First-principles data

tetragonal Sn₂GeC (space group No. 115) / AM05 (remark: doubtful: it includes the strain energy of another functional's geometry) / energy of mixing from SnC and SnGe in the F-43m structure 239.8 meV/atom